Calculated properties

When Sr$_6$Si$_2$N in Fm$\bar{3}$m is calculated with PET-OMAD-S (machine-learned potential) (remark: without LO-TO splitting), the highest-frequency Γ mode without LO–TO splitting is 389 1/cm. When LaH$_2$I in R$\bar{3}$m ([11$\bar{2}$0], [1$\bar{1}$00] shear strain component = +3%) is calculated with r2SCAN+D3(BJ), the lowest optical-branch frequency at the BZ center (negative for an imaginary mode) is 35.37 1/cm. We ran WC on Ti$_2$ZnN in P6$_3$/mmc (+2% (0001) biaxial strain, out-of-plane dimension fixed) and found that its N(E) within ~0.2 eV of E$_F$ is 0.501 states/eV per atom. When BiSbAs$_2$ in R3m (-0.5% [1$\bar{1}$00] uniaxial strain) is calculated with HSEsol, the N(E) within ~0.2 eV of E$_F$ is 0.105 states/eV per atom.